Calculated properties

## MnSe(11$\bar{2}$0) (P6$_{3}$/mmc, hexagonal), 7.5 Å film
HISS results
remark: not the ground state
largest spin moment on one atom: 4.458 μB